Computed values

SrZn2 (Fd-3m) | PET-MAD-S 1.6 (machine-learned potential) (remark: without LO-TO splitting) | maximum zone-center phonon frequency (no LO-TO splitting): 135 cm^-1